The (010) surface of TiTaMo3 [Fmm2] (9.1 Å film) was studied in HSE06 (remark: doubtful: it includes the strain energy of another functional's geometry), where its surface energy equals 2.71 J/m2. The (11$\bar{2}$0) face of W$_2$MoCrN$_4$ [#187] (4.2 Å film) was studied in r2SCAN, where its work function equals 4.10 eV. HfNbAu [#129] was studied in PBEsol+DMFT, where its theoretical band gap equals 0.00 eV. Within r2SCAN+D4, the (101) face of BeCu$_2$I$_4$ [#121] (15.8 Å film) is found to have an electron affinity of 2.37 eV. LaNi$_2$SbC [#63] was studied in r2SCAN+rVV10, where its volume equals 16.7 Å³/atom. A 2D sheet of Bi$_2$SSe$_2$ [#160] (1 layer) was studied in LDA (remark: doubtful), where its ionization energy equals 6.41 eV. Within BEEF-vdW, v$_{Co}^{×}$ in Co$_2$AgCu [#139] (36-atom cell, from the pure elements) (remark: doubtful: it includes the strain energy of another functional's geometry) is found to have a formation energy of 0.60 eV. Within HSE06, a neutral Pd vacancy in Ti2Pd2Ni2InAl [P-4m2] (32-atom cell) is found to have a density of states within about 0.4 eV of the Fermi level of 0.547 states/eV per atom. Within PET-OMat-S (machine-learned potential), VPt$_4$ [#87] is found to have a volume of 15.0 Å³/atom. Within r2SCAN, Cu$_{Mg}$ (site 1 of 3) in Mg$_3$Sc$_2$SiO$_8$ [#8] (1 in 6) is found to have a substitution energy of 4.90 eV. Cu$_{Ge}$ in MnGaGe [#129] (1 in 8) was studied in HSE06, where its density of states within about 0.4 eV of the Fermi level equals 0.315 states/eV per atom, its spin polarisation near the Fermi level equals -26.71 % and its largest spin moment on one atom equals 3.532 μB. Within r2SCAN, Ir$_{Sc}^{×}$ (15-fold site) in Sc$_3$IrO [#63] (30-atom cell, from the pure elements) is found to have a formation energy of 1.35 eV. The (100) face of Hg$_2$SeTe [#115] (6.7 Å film) was studied in PBEsol, where its surface energy equals 0.21 J/m2. Within HSEsol, Cd$_3$O$_2$S [#9] is found to have a theoretical smallest direct gap of 1.036 eV. Within r2SCAN, W2MoVO8 [Cmmm] is found to have a theoretical band gap of 0.00 eV. The (100) surface of TaFePt2 [I4/mmm] (5.7 Å film) was studied in r2SCAN, where its surface energy equals 2.65 J/m2.